First-principles data

- gas-phase reaction Hf(SiCl3)Cl3 → HfCl3 + SiCl3: a collision-limit estimate on ωB97M-V//PBE0-D3(BJ) (remark: not checked against measurements) log10 of an upper bound on the high-pressure rate constant in s⁻¹ (200 °C) -10.1, log10 of an upper bound on the high-pressure rate constant in s⁻¹ (300 °C) -4.9, log10 of an upper bound on the high-pressure rate constant in s⁻¹ (400 °C) -1.3
- a-Hf2Si2O5N2, reaction Hf-N + H2O → Hf-OH + H-N of one molecule with one Hf-N bond, at one 2.12 Å bond picked as typical, with the attacked Hf bonded to 3 O and 2 N, and the leaving N to 1 Si and 2 Hf at angles of 99° and 135° to the bond, before the molecule comes: r2SCAN+rVV10 (remark: a learned potential made the glass) Bader charge of the attacked Hf 2.54 e, Bader charge of the leaving N -1.91 e
- amorphous In-Ga-Zn-O (In:Ga:Zn = 4:1:1), Ga atom (bonded to 4 O; 3.23 Å from the defect) at interstitial H (charge -1; as a hydroxyl; nearest metals In at 2.4 Å, Zn at 2.6 Å, In at 2.8 Å, In at 2.8 Å and In at 3.1 Å): DFT-r2SCAN (remark: such values missed their lab check; a learned potential made the glass; metals trap two of the electrons, and in HSE06 such forms are almost never as stable as charge +1; includes a lasting rearrangement of the glass) quadrupole coupling C_Q of ⁷¹Ga 18.2 MHz, field-gradient asymmetry η 0.38
- a-Ta2O5 slab with 4.7 surface OH per nm², MoCl5 adsorbed on a full inhibitor layer of acetic acid (bound by AcOH + OH* → C2H3O2* + H2O; 3.9 per nm²), 1.27 nm² cell: transition-state theory on r2SCAN+rVV10 (remark: not checked against measurements; one patch of a glass that a learned potential made; the slab has a lower form; with estimated vibrations) Arrhenius activation energy of molecular desorption (400 °C) 1.31 eV, log10 of the prefactor of molecular desorption in s⁻¹ (400 °C) 16.9, log10 of the rate constant of molecular desorption in s⁻¹ (250 °C) 4.2, log10 of the rate constant of molecular desorption in s⁻¹ (400 °C) 7.1, log10 of the rate constant of molecular desorption in s⁻¹ (550 °C) 8.9